{"compound": "hydroxylated m-HfO2(-111) with terminal and bridging OH coverages of 2.3 and 2.3 nm⁻²", "system": "C atom (bonded to H, 2 C and Ru, and to Hf of the surface) of intact adsorbed RuCp2, adsorption density 0.76 nm⁻²", "method": "HSE06 ΔSCF on r2SCAN+rVV10 geometries", "remark": "its lab check passed, but had no case like this", "core-level C 1s binding energy (from the vacuum level of the adsorbate-free surface, calibrated to one measured line) [eV]": 289.79}
{"compound": "(2×2)-O/Ru(0001) (0.25 ML, hcp hollow)", "system": "C atom (bonded to 2 H, C and I) of intact adsorbed EtI, adsorption density 0.99 nm⁻²", "method": "PBEsol ΔSCF on r2SCAN+rVV10 geometries", "remark": "its lab check passed, but had no case like this", "core-level C 1s binding energy (from the Fermi level, calibrated to one measured line) [eV]": 284.50}
{"compound": "amorphous SiO2 bearing 4.1 OH groups per square nanometer", "system": "C atom (in C12H34N4Zr; bonded to 3 H and C; 5.1 Å above the adsorbate-free surface's top heavy atom) of reacted Zr(NEtMe)4 (turned into C12H34N4Zr (with H2 from the slab, on O)), adsorption density 0.69 nm⁻²", "method": "HSE06 ΔSCF on r2SCAN+rVV10 geometries", "remark": "its lab check passed, but had no case like this; one small patch, and a learned potential made the glass; the surface is metastable, as it has a lower form; other products may be lower", "core-level C 1s binding energy (from the vacuum level of the adsorbate-free surface, calibrated to one measured line) [eV]": 291.42}
{"compound": "Si(100)-(2×1), with one H on each dimer atom", "system": "C atom (in C5H9O2; bonded to 2 C and O) of reacted acetylacetone (enol) (turned into C5H9O2 (with H from the slab, on Si)), coverage 0.85 per nm²", "method": "HSE06 ΔSCF on r2SCAN+rVV10 geometries", "remark": "other products may be lower", "core-level C 1s binding energy (from the vacuum level of the adsorbate-free surface, calibrated to one measured line) [eV]": 290.71}
{"compound": "clean (110) surface of molybdenum", "system": "C atom (in C6H6N; bonded to H and 2 C, and to 2 Mo of the surface; one of 2 alike) of the adsorbed product of the step aniline → NHPh* + H* (aniline dissociates at a bond to H), adsorption density 0.89 nm⁻²", "method": "r2SCAN ΔSCF on r2SCAN+rVV10 geometries", "remark": "its lab check passed, but had no case like this; the product may have lower forms", "core-level C 1s binding energy (from the Fermi level, calibrated to one measured line) [eV]": 284.59}